Calculated properties

ωB97M-V/SMD//B3LYP-D4 with no outer waters gives [FeF5(H2O)]2- (solvent: water) (octahedral sextet, five unpaired electrons) a lowest Wiberg bond order from Fe to F of 0.30, a highest Wiberg bond order from Fe to F of 0.35 and a Wiberg bond order from Fe to water of 0.12.